Calculated properties

[PBEsol] RbTl2CO3F in P2_1/m, no. 11: ⟨ε∞⟩ = 3.758, static refractive index n(0) averaged over directions = 1.938
[PBEsol] BeZn3S2Se2 in Amm2, no. 38: ⟨ε∞⟩ = 6.453, static refractive index n(0) averaged over directions = 2.540
[AM05] NaAlPH in P63mc, at 7.5 GPa: ⟨ε∞⟩ = 6.204, static refractive index n(0) averaged over directions = 2.491, optical birefringence (extraordinary minus ordinary) = -0.376
[r2SCAN+D4] ordered CsLi2P0.5Sb0.5 in Pmm2, no. 25 (remark: doubtful): ⟨ε∞⟩ = 5.505, static refractive index n(0) averaged over directions = 2.346